Relaxed structures from a DFT study of the etch step (*O)3Si(OH) + H2O(g) + H2O(g) → (*O)2Si(OH)2 + *OH + H2O(g) (H2O breaking the Si-O back bond, with a second H2O as the proton's relay) on amorphous SiO2 with 4.1 OH per nm²

They can include metastable forms, forms that only their symmetry keeps from distorting, and reference structures, such as a clean host or a free molecule. Many lattices were held, and may come from another functional. Learned potentials proposed many of the starting structures, and made any amorphous part.

A slab (16 H, 62 O and 29 Si atoms), relaxed in r2SCAN+rVV10 with the first 34 atoms held:
107
Lattice="12.0481 0 0 -0.1842 12.0409 0 0 0 25" pbc="T T F"
H 6.495 8.504 6
H 1.397 2.37 6.221
H 5.891 4.253 6.189
H 11.44 11.547 6.235
O 0.269 11.591 6.618
O 0.771 2.226 6.933
O 8.161 3.645 7.092
H 10.633 4.226 7.212
Si 6.606 3.958 7.436
Si 6.571 8.685 7.449
Si 0.771 0.764 7.654
O 7.192 10.182 7.744
H 2.94 4.14 7.884
Si 9.444 3.98 8.027
O 5.941 2.668 8.148
O 7.549 7.546 8.092
O 5.076 8.57 8.086
O 2.237 0.405 8.21
O 6.488 5.182 8.481
O 9.145 0.083 8.704
O 11.695 0.874 8.784
O 9.067 5.368 8.81
O 3.884 10.753 8.875
O 9.703 2.679 8.951
Si 7.654 6.183 8.968
Si 7.948 10.878 9.001
Si 3.326 0.06 9.347
Si 10.2 1.178 9.301
Si 4.285 9.267 9.312
O 8.806 9.659 9.647
O 2.968 8.441 9.835
O 6.863 11.426 10.101
O 5.329 9.28 10.562
O 2.308 11.819 10.685
Si 3.026 4.3 9.328
O 3.027 5.897 9.451
O 4.47 1.165 9.661
Si 5.37 2.514 9.672
O 4.39 3.749 9.991
O 1.816 3.607 10.162
O 7.322 6.418 10.537
Si 2.861 7.018 10.571
O 6.53 2.618 10.814
O 10.354 1.092 10.901
Si 9.198 9.47 11.213
O 1.421 6.764 11.28
O 11.728 3.28 11.536
O 10.688 9.993 11.485
O 4.141 7.028 11.579
Si 1.293 3.314 11.665
O 9.009 7.956 11.707
Si 7.112 11.491 11.706
O 9.043 3.184 11.76
Si 10.449 2.366 11.907
Si 4.969 8.401 11.912
O 7.976 0.86 12.034
Si 7.615 2.433 12.012
Si 7.664 7.08 11.968
Si 2.008 0.284 12.139
O 8.182 10.358 12.104
O 1.947 1.921 12.23
O 0.328 11.798 12.365
O 6.415 8 12.489
O 1.677 4.558 12.676
O 5.867 11.33 12.728
Si 1.178 6.12 12.753
O 3.969 9.257 12.849
Si 11.434 10.572 12.793
O 7.955 6.052 13.172
O 11.716 6.172 13.347
O 0.274 9.324 13.319
O 2.757 11.626 13.272
O 10.728 1.831 13.395
O 7.152 2.76 13.525
O 1.978 7.169 13.72
O 10.371 11.203 13.868
Si 3.383 10.283 13.952
Si 1.183 8.456 14.346
Si 5.967 11.29 14.383
Si 10.331 0.686 14.464
H 8.025 10.413 14.502
Si 8.256 6.47 14.733
O 9.707 7.232 14.745
O 8.782 0.947 14.819
Si 7.418 1.862 14.886
H 1.246 3.262 14.858
Si 11.19 6.614 14.85
O 2.291 9.505 14.889
O 7.138 10.26 14.854
O 4.578 10.694 14.937
O 6.257 0.738 14.956
H 7.034 8.336 15.141
O 7.108 7.394 15.361
O 0.139 7.808 15.412
O 0.693 3.311 15.645
O 8.404 5.121 15.627
O 11.32 0.891 15.726
H 0.238 2.446 15.711
H 11.772 4.578 15.764
O 11.127 5.344 15.835
H 9.327 4.977 15.918
H 11.69 0.079 16.149
H 7.6 3.715 16.076
O 7.342 2.776 16.186
H 1.08 10.498 16.54
H 11.766 9.806 16.658
O 0.144 10.67 16.702
